- Cs migration along the NH–Si⁴⁺–O path (NH replacing O) in amorphous SiO<sub>2</sub> (model A, around site 116, Si–O–Si angles of 154° and 141°): PET-MAD (a learned potential) formation energy with the atom's chemical potential taken in crystalline Si -8.93 eV, diffusion barrier 4.26 eV
- Ge-site Ga impurity in the amorphous overlayer of Ti<sub>0.50</sub>(Si,Ge)0.50/Si<sub>0.5</sub>Ge<sub>0.5</sub> contact sample #7 (site #10, neighbors Ti ×3, Ge ×1, Si ×3): r²SCAN (VASP, relaxed) dopant segregation energy referenced to the bulk -0.66 eV, shift in the Schottky barrier for electrons 0.0313 eV, extra volume due to the impurity atom -1.40 Å^3